CoAu4Zr5 [P4/mmm] | SevenNet-l3i5 (machine-learned potential) | formation energy: -0.44 eV/atom
In4AsSb3 [Pc] | MACE-MPA-0 (machine-learned potential) | formation energy: -0.14 eV/atom
CrTlO2Cl2 [Pmm2], spins ferromagnetic | r2SCAN+rVV10 | formation energy: -1.40 eV/atom
W2Mg3N6 [I4/mmm] | PET-MAD-S 1.6 (machine-learned potential) | formation energy: -0.66 eV/atom